Simulation summary

formula  system  functional  N-O distance (breaking bond) [Å]  breaking-bond N-O MBO  forming Ir–O bond length [Å]  Mayer bond index for the forming Ir-O bond
the transition state of the gas-phase oxygen transfer IrH(PF3)3 + N2O → IrH(O)(PF3)3 + N2  singlet path  ωB97X-D3(BJ)  1.56  0.63  2.05  0.59
transition state of the gas-phase oxygen transfer Ir(acac)(cod) + N2O → IrO(acac)(cod) + N2  triplet path; acac: acetylacetonate, cod: 1,5-cyclooctadiene  ωB97X-D3(BJ)  1.50  0.75  2.13  0.62